Within r²SCAN+U+rVV10, alpha-Fe₂O₃ is found to have a largest atomic moment of 3.88 μB, a magnetisation of 0.00 T and a lead of parallel spins over the best other order of -260 meV per magnetic atom. In the lab, Fe2O3 (R-3c) shows an ordered moment of 5 μB (α, corundum, for Fe, approximate, neutron diffraction) and a saturation magnetisation of 0.00314 T (α (hematite, corundum type), weak moment of canted antiferromagnet).
Within DFT-PBEsol, MnCr₅N₃ [#8] is found to have a largest atomic moment of 1.33 μB, a magnetisation of 0.14 T, a size of the spin polarisation at Fermi level of 6 % and a lead of parallel spins over the best other order of 10 meV per magnetic atom.
Within DFT-r2SCAN, Sc4Si [Fm-3m] is found to have a largest atomic moment of 1.06 μB, a magnetisation of 0.33 T and a size of the spin polarisation at Fermi level of 32 %.
Within r²SCAN+rVV10, Ir₂WTe₆ [#8] (remark: the magnetic order is undecided) is found to have a largest atomic moment of 0.67 μB, a magnetisation of 0.00 T, a size of the spin polarisation at Fermi level of 0.00 % and a lead of parallel spins over the best other order of -1 meV per magnetic atom.
ZrV₂O₅ [#62] was studied in r²SCAN+U, where its largest atomic moment equals 1.45 μB, its magnetisation equals 0.00 T and its lead of parallel spins over the best other order equals -24 meV per magnetic atom.
Within DFT-r2SCAN, ordered FeSn₀.₅Ge₀.₅ [#18] (remark: the magnetic order is undecided) is found to have a largest atomic moment of 2.78 μB, a magnetisation of 0.81 T, a size of the spin polarisation at Fermi level of 3 % and a lead of parallel spins over the best other order of 0.0 meV per magnetic atom.
Within r²SCAN+rVV10, NbF₄ [#12] is found to have a largest atomic moment of 0.52 μB, a magnetisation of 0.00 T and a lead of parallel spins over the best other order of -6 meV per magnetic atom.
Within r²SCAN+U, NiW2O6 [Fm-3m] (remark: the magnetic order is undecided) is found to have a largest atomic moment of 1.00 μB, a magnetisation of 0.00 T, a size of the spin polarisation at Fermi level of 0.00 % and a lead of parallel spins over the best other order of -1 meV per magnetic atom.
Within DFT-r2SCAN, CoPt₄Be₃ [#123] is found to have a largest atomic moment of 2.26 μB, a magnetisation of 0.31 T, a size of the spin polarisation at Fermi level of 28 % and a lead of parallel spins over the best other order of 13 meV per magnetic atom.
Fe₃Al₂Si [#164] was studied in DFT-r2SCAN (remark: the magnetic order is undecided), where its largest atomic moment equals 1.12 μB, its magnetisation equals 0.00 T, its size of the spin polarisation at Fermi level equals 0.00 % and its lead of parallel spins over the best other order equals -2 meV per magnetic atom.
Within r²SCAN+U, NiMn₂O₆ [#58] is found to have a largest atomic moment of 2.50 μB, a magnetisation of 0.00 T and a lead of parallel spins over the best other order of -1.6 meV per magnetic atom.
Within r²SCAN+rVV10, Co₂B₂O₃Se₃ [#1] is found to have a largest atomic moment of 1.85 μB, a magnetisation of 0.00 T, a size of the spin polarisation at Fermi level of 19 % and a lead of parallel spins over the best other order of -44 meV per magnetic atom.
Within DFT-r2SCAN, Mn₂HfSe₄ [#65] is found to have a largest atomic moment of 4.36 μB, a magnetisation of 0.00 T and a lead of parallel spins over the best other order of -79 meV per magnetic atom.
Cr₂Si₅O₁₂ [#12] was studied in r²SCAN+U, where its largest atomic moment equals 2.93 μB and its magnetisation equals 0.00 T.
Hf₂Mn₃Si [#194] was studied in DFT-r2SCAN (remark: the magnetic order is undecided), where its largest atomic moment equals 2.68 μB, its magnetisation equals 0.19 T, its size of the spin polarisation at Fermi level equals 2 % and its lead of parallel spins over the best other order equals -58 meV per magnetic atom.
Mn₂Ag [#139] was studied in DFT-r2SCAN, where its largest atomic moment equals 3.98 μB, its magnetisation equals 0.00 T, its size of the spin polarisation at Fermi level equals 0.00 % and its lead of parallel spins over the best other order equals -269 meV per magnetic atom.
Within DFT-r2SCAN, Rh₂NbSn [#139] (remark: the magnetic order is undecided) is found to have a largest atomic moment of 0.20 μB, a magnetisation of 0.10 T, a size of the spin polarisation at Fermi level of 21 % and a lead of parallel spins over the best other order of 1 meV per magnetic atom.
BaVSe₄ [#7] was studied in DFT-r2SCAN, where its largest atomic moment equals 1.24 μB, its magnetisation equals 0.00 T and its lead of parallel spins over the best other order equals -73 meV per magnetic atom.
Within DFT-r2SCAN, Cr₂Si [#157] is found to have a largest atomic moment of 2.94 μB, a magnetisation of 0.07 T and a size of the spin polarisation at Fermi level of 2 %.
SrPrFe2O5F [Imm2] was studied in DFT-r2SCAN (remark: 4f moments left out), where its largest atomic moment equals 3.71 μB, its magnetisation equals 0.00 T and its lead of parallel spins over the best other order equals -327 meV per magnetic atom.
LiPb₄MnTa₅S₁₁ [#160] was studied in r²SCAN+rVV10 (remark: the magnetic order is undecided), where its largest atomic moment equals 3.99 μB, its magnetisation equals 0.00 T and its size of the spin polarisation at Fermi level equals 0.00 %.
Ag2Cu(SO4)F2 [Cm] was studied in DFT-r2SCAN (remark: the magnetic order is undecided), where its largest atomic moment equals 0.72 μB, its magnetisation equals 0.09 T and its lead of parallel spins over the best other order equals -4 meV per magnetic atom.
Within DFT-r2SCAN, Cu2PtRuO5 [Cmmm] (remark: the magnetic order is undecided) is found to have a largest atomic moment of 0.61 μB, a magnetisation of 0.00 T and a size of the spin polarisation at Fermi level of 1 %.
Within DFT-r2SCAN, FeIn₂Si [#63] is found to have a largest atomic moment of 1.63 μB, a magnetisation of 0.00 T, a size of the spin polarisation at Fermi level of 0.00 % and a lead of parallel spins over the best other order of -85 meV per magnetic atom.
ordered W₀.₅Mo₀.₅CrC₂ [#166] was studied in DFT-r2SCAN, where its largest atomic moment equals 0.65 μB, its magnetisation equals 0.00 T, its size of the spin polarisation at Fermi level equals 0.00 % and its lead of parallel spins over the best other order equals -8 meV per magnetic atom.
Within DFT-r2SCAN, Ba₂Fe₃PdAs₄ [#132] is found to have a largest atomic moment of 2.99 μB, a magnetisation of 0.12 T, a size of the spin polarisation at Fermi level of 49 % and a lead of parallel spins over the best other order of -243 meV per magnetic atom.
Within r²SCAN+rVV10, hexagonal Cr5Si3 [P63/mcm] is found to have a largest atomic moment of 2.76 μB, a magnetisation of 0.31 T, a size of the spin polarisation at Fermi level of 47 % and a lead of parallel spins over the best other order of -133.7 meV per magnetic atom.
Within DFT-r2SCAN, Ti₃VRu₈Ge₃Si [#221] (remark: the magnetic order is undecided) is found to have a largest atomic moment of 1.07 μB, a magnetisation of 0.06 T, a size of the spin polarisation at Fermi level of 90 % and a lead of parallel spins over the best other order of 1 meV per magnetic atom.
Within DFT-r2SCAN, SrMnTiN₃ [#12] is found to have a largest atomic moment of 3.07 μB, a magnetisation of 0.00 T and a lead of parallel spins over the best other order of -80.8 meV per magnetic atom.
Ti₄Te₅ [#194] was studied in r²SCAN+rVV10, where its largest atomic moment equals 0.78 μB, its magnetisation equals 0.00 T, its size of the spin polarisation at Fermi level equals 0.00 % and its lead of parallel spins over the best other order equals -5 meV per magnetic atom.
Within DFT-r2SCAN, La₂Cr₂B₃ [#164] is found to have a largest atomic moment of 2.68 μB, a magnetisation of 0.00 T, a size of the spin polarisation at Fermi level of 0.00 % and a lead of parallel spins over the best other order of -11 meV per magnetic atom.
Within DFT-r2SCAN, CaMgCoSnS₄ [#6] is found to have a largest atomic moment of 2.31 μB, a magnetisation of 0.00 T and a lead of parallel spins over the best other order of -85 meV per magnetic atom.